Calculated properties

Compound  Case  Theory  Remark  Result
reaction CHCHCCH* + O* → CHCHCC* + OH* on the Ru(10-15) surface  -  r2SCAN+rVV10//rev-vdW-DF2  not checked against measurements  reaction energy E_rxn, non-interacting separate adsorbates 0.12 eV
bare Mo(110) slab  reaction Mo(CO)6 → Mo(CO)6* (between the inhibitors) at a full inhibitor layer of (dimethylamino)trimethylsilane (bound by SiMe3(NMe2) → SiC5H14N* + ½ H2; 2.0 per nm²), 1.54 nm² cell  optB88-vdW//r2SCAN+rVV10  not checked against measurements; other bonds change too; the inhibitors move aside, over an unknown barrier  reaction energy before product desorption, relative to the separated reactants -2.92 eV
a-HfO2 with a surface OH coverage of 6.7 per nm²  reaction C6H15OSi* + H* → C6H16OSi at a full inhibitor layer of butyl(dimethylamino)dimethylsilane (bound by SiMe2(nBu)(NMe2) + H* → SiC6H15* + C2H7N; 2.5 per nm²), 1.19 nm² cell  rev-vdW-DF2//r2SCAN+rVV10  r2SCAN+rVV10 missed its lab check on layers' densities and losses; one patch of a glass that a learned potential made; other bonds change too  reaction energy to the separated products 1.39 eV; desorption energy of the gaseous by-product 1.20 eV
clean stepped Si(001)-2×1 with rebonded SB steps  reaction SiHCl3(g) → SiCl3* + H* (dissociative adsorption) at two neighbouring rebonded atoms at a step's foot (bare Si and bare Si), 4.73 nm² cell  r2SCAN+rVV10  not checked against measurements; a structure isn't fully relaxed; the steps were kept buckled, though a level form with spins is lower in some methods  overall reaction energy, from the separated reactants to the product -2.69 eV